Computed values

* RbLiZnO₂ (P3m1): PBEsol+D3 average volume per atom 13.1 Å3/atom
* SrCaSb (I4/mmm): r2SCAN average volume per atom 34.6 Å3/atom
* Cu₄MnSe₄ (I-42m), at 16 GPa: HSE06 average volume per atom 16.8 Å3/atom
* ScInAl2N4 (R-3m), -1.2% biaxial strain in the (0001) plane: PET-OMAD-S (machine-learned potential) average volume per atom 9.9 Å3/atom
* Sc3O4Br (P4/mmm): PBEsol average volume per atom 14.1 Å3/atom
* In2GaAlP4 (P3m1): PBEsol average volume per atom 22.8 Å3/atom
* ordered GaP₀.₇₅As₀.₂₅ (Amm2): optB86b-vdW average volume per atom 21.1 Å3/atom
* Cd₃HgS₂Se₂ (R3m): PET-MAD-S 1.6 (machine-learned potential) average volume per atom 27.3 Å3/atom